First-principles data

r2SCAN+rVV10 run on amorphous Si3N4 with 4.3 NH2 and 4.3 NH per nm², reaction N-H* + MoCl5 → N-MoCl4* + HCl at a full inhibitor layer of 1,2-ethanedithiol (bound by ethanedithiol + NH2* → C2H5S2* + NH3; 3.4 per nm²), 1.16 nm² cell (remark: one patch of a glass that a learned potential made; the reference layer relaxed to a lower form; the slab has a lower form) finished: length of the reacting Mo–N bond in the transition-state structure = 2.11 angstrom, length of the reacting N–H bond in the transition-state structure = 1.40 angstrom, length of the reacting Mo–Cl bond in the transition-state structure = 3.79 angstrom, length of the reacting H–Cl bond in the transition-state structure = 1.56 angstrom